Calculated properties

[optB86b-vdW] MgAlInSe4 in Imma: atomic volume = 24 Å³ per atom
[GGA-PBEsol] YZn2Ge in P4/mmm: atomic volume = 18 Å³ per atom
[GGA-PBEsol] K3TaO8 in I-42m: atomic volume = 15 Å³ per atom
[HISS] ordered InSb0.6As0.4 in C2: atomic volume = 32 Å³ per atom